When an O atom (bonded to 2 Hf at 2.00 to 2.06 Å and 1 W at 2.01 Å; 1.9 Å into the monoclinic HfO2(010) from the electrode's outer plane) in a stack of monoclinic-phase HfO2(010) capacitor with W(110) electrodes and 5.6 excess O atoms per nm² is calculated with r2SCAN ΔSCF (remark: atoms' shifts narrowly missed their lab check; one small model of the interface; the oxide's binding energies are probably too high), the core-level O 1s binding energy (from the Fermi level, calibrated to one measured line) is 530.40 eV.